Simulation summary

Calculations on neutral interstitial H (H$_{i}$) in AlTi$_2$ [I4/mmm] (27-site supercell) with DFT-r2SCAN yield a density of states within about 0.4 eV of the Fermi level of 0.783 states/eV per atom.

Calculations on Ta2CrB6 [P6/mmm] with DFT-PBEsol yield a density of states within about 0.4 eV of the Fermi level of 0.384 states/eV per atom, a spin polarisation near the Fermi level of 29.97 % and a largest spin moment on one atom of 1.770 μB.

With rev-vdW-DF2, we obtain for a neutral H interstitial in Pt4Au5 [I4/mmm] (27-atom cell) a density of states within about 0.4 eV of the Fermi level of 0.718 states/eV per atom.

With HISS, we obtain for Ga$_3$ZnAg$_4$La$_2$ [P$\bar{4}$m2] a density of states within about 0.4 eV of the Fermi level of 0.507 states/eV per atom.

Calculations on Zn substituting for Cu in HfPt6Cu [P4/mmm] (1 in 4) with DFT-PBEsol yield a density of states within about 0.4 eV of the Fermi level of 0.733 states/eV per atom.

With DFT-r2SCAN, we obtain for Se on the As site (Se$_{As}$) in La$_2$AsSb [R$\bar{3}$m] (1 out of 7) (remark: doubtful: the average over energy may be far from the value at the Fermi level itself, and can even change the other way) a density of states within about 0.4 eV of the Fermi level of 0.159 states/eV per atom.

With DFT-HSE06, we obtain for a neutral Zn-on-Pd antisite (site 4 of 4) in Pd9ZnBi2 [P4/mmm] (24-atom cell) a density of states within about 0.4 eV of the Fermi level of 0.269 states/eV per atom.

With DFT-PBEsol, we obtain for a neutral Zn-on-Si antisite defect (Zn$_{Si}$) in Zn$_2$BaGeSi [I4mm] (25-site supercell) a density of states within about 0.4 eV of the Fermi level of 0.226 states/eV per atom.

Calculations on a neutral Sn-site vacancy (V$_{Sn}$) (next to 5 Ni and 1 Sn) in Sn$_8$Ni$_7$ [P2/m] (30-site supercell) with SOGGA yield a density of states within about 0.4 eV of the Fermi level of 0.504 states/eV per atom.

Calculations on As on the Te site (As$_{Te}$) (next to 3 Re) in Re$_3$TaS$_4$Te$_4$ [R3m] (1 out of 16) with DFT-PBEsol yield a density of states within about 0.4 eV of the Fermi level of 0.413 states/eV per atom.

With DFT-PBEsol, we obtain for a neutral Fe interstitial in Y3Fe2Ge7 [P2/m] (24-atom cell) a density of states within about 0.4 eV of the Fermi level of 0.600 states/eV per atom, a spin polarisation near the Fermi level of -1.87 %, a net spin moment of the cell of 2.812 μB and a largest spin moment on one atom of 1.165 μB.

Calculations on Ru$_4$WTi$_3$ [R$\bar{3}$m] with DFT-PBEsol yield a density of states within about 0.4 eV of the Fermi level of 1.077 states/eV per atom.

With DFT-PBEsol, we obtain for Al$_4$NiPt$_2$Cu [Pmmm] a density of states within about 0.4 eV of the Fermi level of 0.301 states/eV per atom, a highest zone-centre vibration of the computed cell of 367.0 cm⁻¹ and an energy of mixing from Pt3NiAl4 and Cu3NiAl4 in the P4/mmm structure of -16.75 meV/atom.

With DFT-PBEsol, we obtain for a neutral Cu-on-Al antisite defect (Cu$_{Al}$) in Al$_6$CuAg [Fm$\bar{3}$m] (32-site supercell) (remark: doubtful) a density of states within about 0.4 eV of the Fermi level of 0.362 states/eV per atom.

With DFT-PBEsol, we obtain for a neutral Pd vacancy (site 2 of 2) in Pd2AgB [R3m] (28-atom cell) a density of states within about 0.4 eV of the Fermi level of 0.259 states/eV per atom.

Calculations on In$_4$TeS [C2/m] with DFT-HSE06 yield a density of states within about 0.4 eV of the Fermi level of 0.233 states/eV per atom.

Calculations on WV$_2$Si$_6$ [C222] with DFT-PBEsol yield a density of states within about 0.4 eV of the Fermi level of 0.416 states/eV per atom.

With DFT-r2SCAN, we obtain for Ta substituting for Ti in TiSi2 [P3212] (1 in 9) a density of states within about 0.4 eV of the Fermi level of 0.354 states/eV per atom.

With DFT-PBEsol, we obtain for Pd on the Ni site (Pd$_{Ni}$) (site 2 of 2) in Al$_3$Cu$_2$Ni$_2$ [R3m] (with 12.5% palladium) a density of states within about 0.4 eV of the Fermi level of 0.535 states/eV per atom.

With DFT (LDA), we obtain for Sn on the In site (Sn$_{In}$) in InZr$_4$MgC$_2$ [P$\bar{6}$m2] (1 out of 4) a density of states within about 0.4 eV of the Fermi level of 0.539 states/eV per atom.

Calculations on Pt$_5$S$_3$Se$_5$Te$_2$ [P3m1] with rVV10 yield a density of states within about 0.4 eV of the Fermi level of 0.311 states/eV per atom.

With DFT-r2SCAN, we obtain for Zn$_6$VTi [P$\bar{6}$m2] a density of states within about 0.4 eV of the Fermi level of 0.562 states/eV per atom.

Calculations on a neutral Mg-site vacancy (V$_{Mg}$) in Pt$_5$Mg$_2$Sb [Pbam] (32-site supercell) with r2SCAN+SOC yield a density of states within about 0.4 eV of the Fermi level of 0.309 states/eV per atom.

Calculations on Al$_5$Cu$_2$Ag$_3$ [Cm] with SCAN+rVV10 yield a density of states within about 0.4 eV of the Fermi level of 0.258 states/eV per atom.